First-principles data

HISS run on barium lead oxide (space group Imma, #74), O-site Se (5-fold site), 1/18 substitution finished: computed widest gap near the Fermi level = 0.760 eV, computed gap between filled and empty levels = 0.760 eV
SCAN0 run on Br5Cs2MoO (space group I4mm, #107) finished: computed widest gap near the Fermi level = 3.702 eV, computed gap between filled and empty levels = 3.702 eV, largest spin moment on one atom = 0.940 μB